Simulation summary

Crystal	Symmetry	Case	Method	Remark	Peak τ-scaled power factor σS²/τ at room temperature [×10¹⁰ W/(m K² s)]	Peak τ-scaled power factor σS²/τ at 600 K [×10¹⁰ W/(m K² s)]	Peak τ-scaled power factor σS²/τ at 900 K [×10¹⁰ W/(m K² s)]
hexagonal GeSb2Te4	R-3m	electrons	r2SCAN with spin–orbit coupling	The undoped crystal's own electrons and holes change the coefficient by 10 μV/K or more up to 10¹⁸ per cm³ at 300 K, up to 10¹⁹ at 600 K and up to 10²⁰ at 900 K, and the second set's often at heavier doping and lower temperature too. Those values, of which some even have their sign reversed, hang on the gap, and on giving electrons and holes the same relaxation time. r2SCAN usually makes a gap too narrow. HSE06 gives these bands a gap of 0.21 eV	29	75	110